DFT results

| formula | space group | functional | result |
|---|---|---|---|
| monoclinic Sr2NiGa2 | C2/m, #12 | r2SCAN | plasma frequency 3.01 eV; root-mean-square Fermi velocity 3.60 ×10⁵ m/s; ρ_0λ product 21.2 ×10⁻¹⁶ Ω m²; ω_p,min 1.84 eV; ħω_p (max) 4.36 eV; electrical resistivity times electron mean free path (ρ·λ) for transport along the best axis 10.6 ×10⁻¹⁶ Ω m² |
| rhombohedral Bi6AmO12 | R-3, #148 | r2SCAN | conduction-band effective mass 2.50 m_0 |
| trigonal RbKReF6 | P-31c, #163 | r2SCAN | electron density-of-states effective mass 20 m_0; effective DOS N_c (T = 300 K) 2.2e+21 per cm³; energy distance to the next-lowest conduction band with the same spin orientation 0.00 eV; spin splitting between the conduction band edges 1.01 eV; hole effective mass m_h* 36 m_0; density of states effective mass of holes 17 m_0 |
| Y2AgIn2 | Amm2 | r2SCAN | ε″ (interband, 0.5 eV) 55; ε″ (interband, 0.75 eV) 31; ε″ (interband, 1 eV) 24; ε″ (interband, 1.25 eV) 20; ε″ (interband, 1.5 eV) 16; ε″ (interband, 2 eV) 15 |
| monoclinic Na3PaNb2N6 | C2/m, #12 | r2SCAN shifted to the HSE06 gap | long-wavelength index of refraction 2.79; high-frequency dielectric constant 7.80; refractive index at a wavelength of 589 nm 3.14; birefringence in the long-wavelength limit 0.722; birefringence Δn at 589 nm 0.983; threshold energy for direct absorption of 1 per micrometer 2.64 eV |
| hexagonal Y6GaSn2 | P-62m, #189 | r2SCAN | mean Bader effective charge Q_B of Y 1.28 e; mean Bader effective charge Q_B of Ga -2.79 e; mean Bader effective charge Q_B of Sn -2.44 e |
| rhombohedral InUCl6 | R-3, #148 | r2SCAN+U | largest local spin moment inside an integration sphere 1.14 Bohr magnetons |
| C12H18MoS6 | P-1 | r2SCAN+rVV10 | effective mass m_n* for electrons 13° away from [10−1] 3.9 m_0; electron effective mass m_e* (21° off the b-axis) 4.5 m_0; effective mass m_n* for electrons 33° away from [1−11] 10 m_0 |